Ru (P63/mmc), Mn-O pair (Mn on Ru's site and interstitial O), 96-site supercell, 1.80 Å apart, sharing no host neighbours, O beside 3 Ru by PBEsol on rescaled r2SCAN geometries (remark: not checked against measurements; the functionals find different magnetic states) -> binding energy (positive if they attract) 0.813 eV
Mo (Im-3m, no. 229), W_Mo-N_i pair, 108-site supercell, 1.94 Å apart, sharing 4 host neighbours, N beside 5 Mo by RPBE on rescaled r2SCAN geometries (remark: not checked against measurements) -> binding energy (positive if they attract) -0.109 eV